We ran r2SCAN+U on LiFeMoO4Cl (space group P21/m) and found that its ΔV/V0 on Li insertion (V0 = volume of the Li-free host) is 4.0 %, its average voltage for full Li extraction is 3.40 V, its mean binding energy of lithium in the compound is 3.40 eV/atom, its energy above competing phases after complete Li removal is -7 meV per atom and its hull distance of the fully Li-depleted structure is -7 meV per atom.
We ran r2SCAN+U on LiMnPO4 (space group Cmcm, no. 63) and found that its ΔV/V0 on Li insertion (V0 = volume of the Li-free host) is 10.5 %, its average voltage for full Li extraction is 3.59 V, its mean binding energy of lithium in the compound is 3.59 eV/atom, its energy above competing phases after complete Li removal is -47 meV per atom and its hull distance of the fully Li-depleted structure is -47 meV per atom.
We ran r2SCAN+U on LiNiFeV2O8 (space group P1, no. 1) and found that its ΔV/V0 on Li insertion (V0 = volume of the Li-free host) is 6.7 %, its average voltage for full Li extraction is 4.73 V, its mean binding energy of lithium in the compound is 4.73 eV/atom, its energy above competing phases after complete Li removal is 67 meV per atom and its hull distance of the fully Li-depleted structure is 67 meV per atom.
When LiFe2(PO4)2 (space group Cm, no. 8) is calculated with r2SCAN+U, the ΔV/V0 on Li insertion (V0 = volume of the Li-free host) is 4.4 %, the average voltage for full Li extraction is 3.31 V, the mean binding energy of lithium in the compound is 3.31 eV/atom and the average deinsertion voltage Vav (100% of Li removed) is 3.31 V.